DFT results

r2SCAN gives Na_{C} in 4H-carborundum (4H crystal, +3 charged defect, Na relaxes away from the C h-site, interstitial-like with an adjacent vacancy) a Na displacement from the ideal lattice site of 1.26 Å.